formula & symmetry & functional & result \\
\hline
intermetallic BaLa4Al5 & P4/mmm & DFT-r2SCAN & principal component of the electric field gradient at the barium site -8.20 ×10²¹ V/m²; EFG asymmetry parameter η at the Ba site 0.00; Ba quadrupolar coupling constant CQ (absolute value) 46.8 MHz; highest NQR transition frequency for Ba 23.4 MHz \\
intermetallic CaScAu4Al2 & R-3m & DFT-r2SCAN & principal component of the electric field gradient at the calcium site -0.55 ×10²¹ V/m²; EFG asymmetry parameter η at the Ca site 0.00; Ca quadrupolar coupling constant CQ (absolute value) 0.546 MHz; highest NQR transition frequency for Ca 0.117 MHz; principal component of the electric field gradient at the scandium site -0.99 ×10²¹ V/m²; EFG asymmetry parameter η at the Sc site 0.00 \\
potassium cadmium bromide K3CdBr5 & I4/mcm & r²SCAN+rVV10 & principal component of the electric field gradient at the cadmium site -3.49 ×10²¹ V/m²; EFG asymmetry parameter η at the Cd site 0.00 \\
K2TlInBr6 & R3 & r²SCAN+rVV10 & principal component of the electric field gradient at the thallium site 3.21 ×10²¹ V/m²; EFG asymmetry parameter η at the Tl site 0.00; principal component of the electric field gradient at the indium site 0.21 ×10²¹ V/m²; EFG asymmetry parameter η at the In site 0.00; In quadrupolar coupling constant CQ (absolute value) 3.92 MHz; highest NQR transition frequency for In 0.653 MHz \\
Ag4 F1 Se2 & Cmcm & DFT-r2SCAN & principal component of the electric field gradient at the selenium site -13.9 ×10²¹ V/m²; EFG asymmetry parameter η at the Se site 0.47; principal component of the electric field gradient at the fluorine site 3.17 ×10²¹ V/m²; EFG asymmetry parameter η at the F site 0.12 \\
NaAgUSe3 & Cmcm & r²SCAN+rVV10 & principal component of the electric field gradient at the sodium site 0.23 ×10²¹ V/m²; EFG asymmetry parameter η at the Na site 0.92; Na quadrupolar coupling constant CQ (absolute value) 0.590 MHz; highest NQR transition frequency for Na 0.334 MHz; principal component of the electric field gradient at the silver site -3.13 ×10²¹ V/m²; EFG asymmetry parameter η at the Ag site 0.50 \\
F6 Ge2 Rb1 Tl1 & C2/c & DFT-r2SCAN & principal component of the electric field gradient at the rubidium site -5.09 ×10²¹ V/m²; EFG asymmetry parameter η at the Rb site 0.58; Rb quadrupolar coupling constant CQ (absolute value) 16.4 MHz; highest NQR transition frequency for Rb 8.66 MHz; principal component of the electric field gradient at the thallium site 5.66 ×10²¹ V/m²; EFG asymmetry parameter η at the Tl site 0.31 \\
B1 Ca1 Cu2 S4 & I-42m & DFT-r2SCAN & principal component of the electric field gradient at the sulfur site -9.52 ×10²¹ V/m²; EFG asymmetry parameter η at the S site 0.43; S quadrupolar coupling constant CQ (absolute value) 16.0 MHz; highest NQR transition frequency for S 8.24 MHz \\
As2 Cs2 Se9 Sn1 & P21 & r²SCAN+rVV10 & principal component of the electric field gradient at the tin site -2.76 ×10²¹ V/m²; EFG asymmetry parameter η at the Sn site 0.02 \\
intermetallic Ca4Mg & I4/m & DFT-r2SCAN & principal component of the electric field gradient at the calcium site -0.48 ×10²¹ V/m²; EFG asymmetry parameter η at the Ca site 0.64; Ca quadrupolar coupling constant CQ (absolute value) 0.471 MHz; highest NQR transition frequency for Ca 0.096 MHz; principal component of the electric field gradient at the magnesium site -0.10 ×10²¹ V/m²; EFG asymmetry parameter η at the Mg site 0.00 \\
ScVO3 & R-3 & r²SCAN+U & principal component of the electric field gradient at the scandium site 2.04 ×10²¹ V/m²; EFG asymmetry parameter η at the Sc site 0.00; Sc quadrupolar coupling constant CQ (absolute value) 10.8 MHz; highest NQR transition frequency for Sc 2.32 MHz; principal component of the electric field gradient at the vanadium site 8.26 ×10²¹ V/m²; EFG asymmetry parameter η at the V site 0.00 \\
rubidium europium chloride Rb2EuCl4 & I4/mmm & r²SCAN+rVV10 & principal component of the electric field gradient at the rubidium site -2.74 ×10²¹ V/m²; EFG asymmetry parameter η at the Rb site 0.00; Rb quadrupolar coupling constant CQ (absolute value) 8.85 MHz; highest NQR transition frequency for Rb 4.42 MHz; principal component of the electric field gradient at the europium site -2.68 ×10²¹ V/m²; EFG asymmetry parameter η at the Eu site 0.00 \\